Calculations on Pt<sub>2</sub>NpGe<sub>2</sub> in I4/mmm with MACE-MPA-0 (machine-learned potential) (remark: not the ground state) yield a cell volume per atom of 18.6 Å^3/atom.

With HSE06, we obtain for Hf4MnFe3 in P4/mmm a magnetic moment per atom of 0.08 μB/atom.